DFT results

When the (10-10) surface of Zr5CoSb3 [P63/mcm] (no spin) is calculated with DFT (PBEsol), the E_surf is 1.22 J/m².

We ran r2SCAN+rVV10 on the (012) SnMgAsP surface [I2_12_12_1, no. 24] and found that its E_surf is 0.86 J/m².

We ran r2SCAN meta-GGA on the (01-15) NbTaO3F3 surface [R3m, no. 160] and found that its E_surf is 0.84 J/m².

When the (010) HgAgRbTe2 surface [Pnma, no. 62] is calculated with r2SCAN+rVV10, the E_surf is 0.36 J/m².

We ran r2SCAN+rVV10 on the (920) AlGaZn6Sb4Te5 surface [P2_1, no. 4] (remark: may be polar) and found that its E_surf is 0.56 J/m².

We ran r2SCAN+U on the (001) Ta7Cu3O19 surface [P2_1/m, no. 11] and found that its E_surf is 1.07 J/m².

We ran r2SCAN+rVV10 on the (151) gallium sesquiselenide surface [Cmc2_1, no. 36] and found that its E_surf is 0.56 J/m².

When the (201) LuYO4 surface [Cm, no. 8] is calculated with r2SCAN meta-GGA, the E_surf is 1.13 J/m².

We ran r2SCAN+rVV10 on the (100) thallium monofluoride surface [Fm-3m, no. 225] and found that its E_surf is 0.13 J/m².

When the (001) cesium strontium iodide surface [Cmcm, no. 63] is calculated with r2SCAN meta-GGA, the E_surf is 0.19 J/m².

We ran r2SCAN+rVV10 on the (01-18) SnPtS4 surface [R-3m, no. 166] and found that its E_surf is 0.75 J/m².

When the (100) Al4Fe8MnTa3 surface [Pm-3m, no. 221] is calculated with r2SCAN meta-GGA, the E_surf is 2.50 J/m².

We ran r2SCAN meta-GGA on the (13-41) VGa3O7 surface [R3m, no. 160] and found that its E_surf is 1.04 J/m².

We ran r2SCAN+rVV10 on the (102) GaZn2AgTe4 surface [I-42m, no. 121] and found that its E_surf is 0.43 J/m².

When the (210) surface of Ni6SiO8 [Fm-3m] is calculated with r2SCAN meta-GGA, the E_surf is 1.61 J/m².

We ran r2SCAN meta-GGA on the (11-20) Sn3CuNi2Zr3 surface [P3m1, no. 156] (spin-restricted) and found that its E_surf is 1.78 J/m².

We ran r2SCAN+rVV10 on the (001) Te3Se surface [C2/m, no. 12] and found that its E_surf is 0.25 J/m².

We ran r2SCAN meta-GGA on the (10-14) TiSi2C3 surface [R3m, no. 160] (remark: may be polar) and found that its E_surf is 2.29 J/m².

When the (001) hafnium(IV) oxide surface [C2/m, no. 12] is calculated with r2SCAN meta-GGA, the E_surf is 0.83 J/m².

We ran r2SCAN+rVV10 on the (010) MoWSe2S2 surface [Pm, no. 6] and found that its E_surf is 1.65 J/m².

We ran r2SCAN+rVV10 on the (101) surface of CaCu2Sn2Te4 [I-4m2] and found that its E_surf is 0.47 J/m².

We ran r2SCAN meta-GGA on the (001) Os2RuZr6 surface [I4/mcm, no. 140] and found that its E_surf is 2.01 J/m².

When the (102) surface of Be2GeSiN4 [I-4] is calculated with r2SCAN meta-GGA (remark: may be polar), the E_surf is 2.66 J/m².

When the (110) AlBS3 surface [Cc, no. 9] is calculated with r2SCAN meta-GGA, the E_surf is 0.38 J/m².

We ran r2SCAN meta-GGA on the (11-20) surface of corundum-type V2O3 [R-3c] and found that its E_surf is 1.50 J/m².

When the (11-22) aluminium orthoborate surface [P6_322, no. 182] is calculated with r2SCAN meta-GGA (remark: perhaps lowered by a distortion), the E_surf is 1.02 J/m².

We ran r2SCAN meta-GGA on the (111) Ni3La3Si7 surface [Amm2, no. 38] (spin-restricted) and found that its E_surf is 1.34 J/m².

When the (100) WSn4O11 surface [P-1, no. 2] is calculated with DFT (PBEsol), the E_surf is 0.75 J/m².

We ran r2SCAN meta-GGA on the (100) Nb2TaCs3O6F6 surface [Pc, no. 7] and found that its E_surf is 0.53 J/m².

We ran r2SCAN meta-GGA on the (211) WScB4 surface [P2/m, no. 10] and found that its E_surf is 2.36 J/m².

When the (100) surface of LiIn2AsS2 [I-4m2] is calculated with r2SCAN meta-GGA, the E_surf is 0.60 J/m².

When the (511) CaRb6F8 surface [Fm-3m, no. 225] is calculated with r2SCAN meta-GGA, the E_surf is 0.32 J/m².